compound; space group; case; method; volume [Å³ per atom]
trigonal Mg2CaN2; P-3m1, #164; (0001) in-plane biaxial strain of -1.6%; PET-OMat-S+D3(BJ) (machine-learned potential); 12.6